Calculated properties

r²SCAN+rVV10 gives MgGa2Se4 [I-42m, no. 121] a distance between the nearest gallium and selenium atoms of 2.43 Å and a distance between the nearest magnesium and selenium atoms of 2.56 Å.

r²SCAN predicts that Mg3Ni2Sn3 [Cmcm] has a distance between the nearest nickel and tin atoms of 2.51 Å, a distance between the nearest magnesium and nickel atoms of 2.78 Å and a distance between the nearest magnesium and tin atoms of 2.91 Å.

r²SCAN+rVV10 predicts that C7H4INO4 [P21/c] has a distance between the nearest hydrogen and oxygen atoms of 1.00 Å, a distance between the nearest carbon and hydrogen atoms of 1.08 Å, a distance between the nearest carbon and oxygen atoms of 1.23 Å, a distance between the nearest oxygen and nitrogen atoms of 1.23 Å, a d_NN(C–C) of 1.38 Å and a distance between the nearest carbon and iodine atoms of 2.09 Å.

r²SCAN predicts that NbNi4B2 [Cmmm, no. 65] has a d_NN(B–B) of 1.76 Å, a distance between the nearest nickel and boron atoms of 2.09 Å and a distance between the nearest niobium and boron atoms of 2.53 Å.

r²SCAN predicts that Ba2Zn15Ga2 [R-3m, no. 166] has a d_NN(Ga–Ga) of 2.59 Å, a d_NN(Zn–Zn) of 2.63 Å and a distance between the nearest barium and gallium atoms of 3.23 Å.

r²SCAN predicts that Sc6Ni2Pd [Immm, no. 71] has a d_NN(Ni–Ni) of 2.22 Å, a distance between the nearest scandium and nickel atoms of 2.53 Å and a distance between the nearest scandium and palladium atoms of 2.79 Å.

r²SCAN+rVV10 predicts that C14H20N2O3 [C2, no. 5] has a distance between the nearest hydrogen and oxygen atoms of 0.99 Å, a distance between the nearest hydrogen and nitrogen atoms of 1.02 Å, a distance between the nearest carbon and hydrogen atoms of 1.08 Å, a distance between the nearest carbon and oxygen atoms of 1.23 Å and a d_NN(C–C) of 1.39 Å.

r²SCAN gives Cd3(BO3)2 [P-1] a distance between the nearest boron and oxygen atoms of 1.36 Å and a distance between the nearest cadmium and oxygen atoms of 2.16 Å.

r²SCAN gives BaSrSi [Pnma, no. 62] a distance between the nearest strontium and silicon atoms of 3.23 Å and a distance between the nearest barium and silicon atoms of 3.28 Å.

r²SCAN+rVV10 gives NaAg2ICl8 [P2/m, no. 10] a distance between the nearest silver and chlorine atoms of 2.47 Å, a distance between the nearest iodine and chlorine atoms of 2.52 Å and a distance between the nearest sodium and chlorine atoms of 2.65 Å.

r²SCAN gives K2Ce(PO4)2 [I41/amd, no. 141] a distance between the nearest phosphorus and oxygen atoms of 1.54 Å, a distance between the nearest cerium and oxygen atoms of 2.24 Å and a distance between the nearest potassium and oxygen atoms of 2.79 Å.

r²SCAN gives Mg2MnPd4Sb [R-3m, no. 166] a distance between the nearest magnesium and palladium atoms of 2.67 Å, a distance between the nearest manganese and palladium atoms of 2.72 Å and a distance between the nearest palladium and antimony atoms of 2.77 Å.

r²SCAN predicts that Sc11Fe4In9 [Cmmm, no. 65] has a distance between the nearest scandium and iron atoms of 2.67 Å, a distance between the nearest iron and indium atoms of 2.81 Å and a distance between the nearest scandium and indium atoms of 2.96 Å.

r²SCAN predicts that Zr4Al11Si [Pmmm, no. 47] has a distance between the nearest zirconium and silicon atoms of 2.79 Å, a distance between the nearest zirconium and aluminum atoms of 2.80 Å and a d_NN(Al–Al) of 2.82 Å.

r²SCAN+U predicts that Zn2CoWO6 [R3, no. 146] has a distance between the nearest tungsten and oxygen atoms of 1.86 Å, a distance between the nearest zinc and oxygen atoms of 1.91 Å and a distance between the nearest cobalt and oxygen atoms of 2.05 Å.

r²SCAN+rVV10 gives Tl2CaUSe4 [P2/m] a distance between the nearest uranium and selenium atoms of 2.79 Å, a distance between the nearest calcium and selenium atoms of 2.94 Å and a distance between the nearest thallium and selenium atoms of 3.24 Å.

r²SCAN predicts that La2OSeCl2 [Pmc21, no. 26] has a distance between the nearest lanthanum and oxygen atoms of 2.27 Å, a distance between the nearest lanthanum and chlorine atoms of 2.94 Å and a distance between the nearest lanthanum and selenium atoms of 3.09 Å.

r²SCAN+rVV10 predicts that Cs2ThI6 [Fm-3m, no. 225] has a distance between the nearest thorium and iodine atoms of 3.06 Å and a distance between the nearest cesium and iodine atoms of 4.22 Å.

r²SCAN gives TlRaIO6 [P312, no. 149] a distance between the nearest iodine and oxygen atoms of 1.90 Å, a distance between the nearest thallium and oxygen atoms of 2.26 Å and a distance between the nearest radium and oxygen atoms of 2.78 Å.

r²SCAN+rVV10 predicts that Ba2CdZnSb2F2 [P-4m2] has a distance between the nearest barium and fluorine atoms of 2.66 Å, a distance between the nearest cadmium and antimony atoms of 2.84 Å and a distance between the nearest zinc and antimony atoms of 2.84 Å.

r²SCAN gives Ti2MnRu [P4/mmm, no. 123] a distance between the nearest titanium and manganese atoms of 2.62 Å and a distance between the nearest titanium and ruthenium atoms of 2.64 Å.

r²SCAN gives YSc2In9 [P4/mmm] a d_NN(In–In) of 3.17 Å, a distance between the nearest scandium and indium atoms of 3.17 Å and a distance between the nearest yttrium and indium atoms of 3.21 Å.

r²SCAN predicts that YHfN2 [R-3m, no. 166] has a distance between the nearest hafnium and nitrogen atoms of 2.27 Å and a distance between the nearest yttrium and nitrogen atoms of 2.43 Å.

r²SCAN predicts that LaNiCu2 [R3m, no. 160] has a distance between the nearest nickel and copper atoms of 2.42 Å, a d_NN(Cu–Cu) of 2.45 Å and a distance between the nearest lanthanum and copper atoms of 2.84 Å.